DFT results

Within PET-OMat-S (machine-learned potential), PtNiTe10 (C2/m, no. 12) is found to have a modulus of rigidity (Hill average) of 16.52 GPa, a VRH Young's modulus of 40.77 GPa, a frequency of the highest optical mode at Γ in the computed cell of 212.8 cm^-1, a formation energy referenced to the P2/m phases of PtTe5 and NiTe5 of 1.759 meV per atom, a νH of 0.234 and a polycrystalline longitudinal sound velocity of 2.583 km s⁻¹.

BiAlZn2O6 (R3, no. 146) was studied in SevenNet-l3i5 (machine-learned potential), where its modulus of rigidity (Hill average) equals 68.17 GPa, its VRH Young's modulus equals 179.8 GPa, its C11 equals 283.9 GPa, its C12 equals 135.3 GPa, its C13 equals 106.8 GPa and its C33 equals 237.1 GPa.

Within PET-OMat-S (machine-learned potential), Ni4PdW (F-43m, no. 216) is found to have a modulus of rigidity (Hill average) of 107.8 GPa, a VRH Young's modulus of 279.1 GPa, a C11 of 350.1 GPa, a C12 of 165.2 GPa, a C44 of 119.4 GPa and a νH of 0.295.

TiW4Ta2 (R-3m, no. 166) was studied in PET-MAD-S 1.6 (machine-learned potential), where its modulus of rigidity (Hill average) equals 75.01 GPa, its VRH Young's modulus equals 198.8 GPa, its C11 equals 294.8 GPa, its C12 equals 141.5 GPa, its C13 equals 131.6 GPa and its C33 equals 305.1 GPa.

K3LuBr6 (R3) was studied in SevenNet-l3i5 (machine-learned potential), where its modulus of rigidity (Hill average) equals 4.51 GPa, its VRH Young's modulus equals 12.15 GPa, its C11 equals 20.32 GPa, its C12 equals 12.29 GPa, its C13 equals 10.20 GPa and its C33 equals 15.85 GPa.

Within MACE-MPA-0 (machine-learned potential), Au2K3Br (P4/mmm, no. 123) is found to have a modulus of rigidity (Hill average) of 9.87 GPa, a VRH Young's modulus of 23.91 GPa, a C11 of 29.34 GPa, a C12 of 6.29 GPa, a C13 of 6.37 GPa and a C33 of 27.23 GPa.

Within PET-OMAD-S (machine-learned potential), PdTe2 (Pa-3) is found to have a modulus of rigidity (Hill average) of 20.20 GPa, a VRH Young's modulus of 55.95 GPa, a C11 of 113.3 GPa, a C12 of 64.68 GPa, a C44 of 17.84 GPa and a νH of 0.385.

SeO2 (P212121) was studied in PET-OMAD-S (machine-learned potential), where its modulus of rigidity (Hill average) equals 15.47 GPa, its VRH Young's modulus equals 35.76 GPa, its νH equals 0.156, its polycrystalline longitudinal sound velocity equals 3.022 km s⁻¹, its polycrystalline transverse sound velocity equals 1.929 km s⁻¹ and its Debye temperature from elastic constants equals 257.2 K.

CdNaP (F-43m, no. 216) was studied in MACE-MPA-0 (machine-learned potential), where its modulus of rigidity (Hill average) equals 27.12 GPa, its VRH Young's modulus equals 69.04 GPa, its C11 equals 90.09 GPa, its C12 equals 30.89 GPa, its C44 equals 25.59 GPa and its νH equals 0.273.

GaPd8 (I4/mmm, no. 139) was studied in PET-MAD-S 1.6 (machine-learned potential), where its modulus of rigidity (Hill average) equals 35.09 GPa, its VRH Young's modulus equals 98.40 GPa, its C11 equals 237.1 GPa, its C12 equals 107.7 GPa, its C13 equals 157.8 GPa and its C33 equals 189.7 GPa.

Within MACE-MPA-0 (machine-learned potential), Hf3TiCN2 (I4mm) is found to have a modulus of rigidity (Hill average) of 140.9 GPa, a VRH Young's modulus of 351.3 GPa, a C11 of 432.9 GPa, a C12 of 128.3 GPa, a C13 of 137.5 GPa and a C33 of 407.3 GPa.

Within PET-OMat-S+D3(BJ) (machine-learned potential), InScSb2Se6 (Pm, no. 6) is found to have a modulus of rigidity (Hill average) of 16.63 GPa, a VRH Young's modulus of 43.30 GPa, a frequency of the highest optical mode at Γ in the computed cell of 252.0 cm^-1 and a νH of 0.302.

V10TaZr (C2/m, no. 12) was studied in MACE-MPA-0 (machine-learned potential), where its modulus of rigidity (Hill average) equals 25.40 GPa, its VRH Young's modulus equals 71.85 GPa, its νH equals 0.414, its polycrystalline longitudinal sound velocity equals 4.844 km s⁻¹, its polycrystalline transverse sound velocity equals 1.853 km s⁻¹ and its Debye temperature from elastic constants equals 255.9 K.

Within PET-OMAD-S (machine-learned potential), SnHgCu2S2Se2 (Fmm2, no. 42) is found to have a modulus of rigidity (Hill average) of 20.46 GPa, a VRH Young's modulus of 55.53 GPa, a νH of 0.357, a polycrystalline longitudinal sound velocity of 3.855 km s⁻¹, a polycrystalline transverse sound velocity of 1.817 km s⁻¹ and a Debye temperature from elastic constants of 216.0 K.

SrCd3Ga (I4mm) was studied in MACE-MPA-0 (machine-learned potential), where its modulus of rigidity (Hill average) equals 16.84 GPa, its VRH Young's modulus equals 43.90 GPa, its C11 equals 53.18 GPa, its C12 equals 22.44 GPa, its C13 equals 31.75 GPa and its C33 equals 60.02 GPa.

Within PET-OMAD-S (machine-learned potential), Cd6SSe2Te3 (P3m1, no. 156) is found to have a modulus of rigidity (Hill average) of 14.05 GPa, a VRH Young's modulus of 38.20 GPa, a C11 of 64.11 GPa, a C12 of 37.35 GPa, a C13 of 32.59 GPa and a C33 of 75.33 GPa.

In2Ga3AsBi4 (R3m, no. 160) was studied in PBEsol, where its modulus of rigidity (Hill average) equals 17.71 GPa, its VRH Young's modulus equals 46.62 GPa, its C11 equals 68.17 GPa, its C12 equals 32.84 GPa, its C13 equals 25.96 GPa and its C33 equals 73.80 GPa.

TiBiCuS4 (Imma, no. 74) was studied in PET-OMat-S (machine-learned potential), where its modulus of rigidity (Hill average) equals 33.33 GPa, its VRH Young's modulus equals 85.59 GPa, its νH equals 0.284, its polycrystalline longitudinal sound velocity equals 4.687 km s⁻¹, its polycrystalline transverse sound velocity equals 2.575 km s⁻¹ and its Debye temperature from elastic constants equals 308.9 K.

BeNa2GeSe3S (P1, no. 1) was studied in PET-MAD-S 1.6 (machine-learned potential), where its modulus of rigidity (Hill average) equals 13.85 GPa, its VRH Young's modulus equals 36.59 GPa, its frequency of the highest optical mode at Γ in the computed cell equals 540.4 cm^-1, its formation energy referenced to the I-4 phases of Na2BeGeSe4 and Na2BeGeS4 equals 0.695 meV per atom, its νH equals 0.321 and its polycrystalline longitudinal sound velocity equals 3.850 km s⁻¹.

Within r²SCAN, GeSi5 (P2/m, no. 10) is found to have a modulus of rigidity (Hill average) of 67.61 GPa, a VRH Young's modulus of 163.4 GPa, a νH of 0.209, a Vickers hardness (empirical model) of 10.21 GPa and a polycrystalline longitudinal sound velocity of 7.992 km s⁻¹.

SnIn2ZnSb4 (I-42m, no. 121) was studied in PBEsol, where its modulus of rigidity (Hill average) equals 21.91 GPa, its VRH Young's modulus equals 56.52 GPa, its C11 equals 64.11 GPa, its C12 equals 35.05 GPa, its C13 equals 35.03 GPa and its C33 equals 65.32 GPa.

ordered Ba0.5Ca0.5ZnSi (P-3m1, no. 164) was studied in PET-OMAD-S (machine-learned potential), where its modulus of rigidity (Hill average) equals 37.27 GPa, its VRH Young's modulus equals 89.68 GPa, its C11 equals 128.1 GPa, its C12 equals 17.93 GPa, its C13 equals 33.69 GPa and its C33 equals 54.37 GPa.

CdZr5 (Cmmm, no. 65) was studied in PBEsol, where its modulus of rigidity (Hill average) equals 33.05 GPa, its VRH Young's modulus equals 89.22 GPa, its νH equals 0.350, its polycrystalline longitudinal sound velocity equals 4.437 km s⁻¹, its polycrystalline transverse sound velocity equals 2.133 km s⁻¹ and its Debye temperature from elastic constants equals 256.1 K.

ZnNiRuY2 (Imm2, no. 44) was studied in MACE-MPA-0 (machine-learned potential), where its modulus of rigidity (Hill average) equals 35.23 GPa, its VRH Young's modulus equals 92.92 GPa, its νH equals 0.319, its polycrystalline longitudinal sound velocity equals 4.404 km s⁻¹, its polycrystalline transverse sound velocity equals 2.272 km s⁻¹ and its Debye temperature from elastic constants equals 280.9 K.